First-principles data

polar orthorhombic (Pca21) ZrO₂ with Lu on 6.25% of the cation sites and compensating vacancies on 1.56% of the O sites, ε = 0% (biaxial), (001) film, Zr₃₀Lu₂O₆₃ SQS supercell, uniform P reversal, spacer and polar layers trading places by r2SCAN+rVV10 → transition-state cell volume normalized per cation site 34.16 Å3, calculated band gap (at the transition state) 4.07 eV
rock salt GaN with Mg on 8.33% of the cation sites and Ta on 4.17% of the cation sites, stress-free, one quasi-random Ga42Mg4Ta2N48 cell by r2SCAN+rVV10 → average volume per cation 18.98 Å3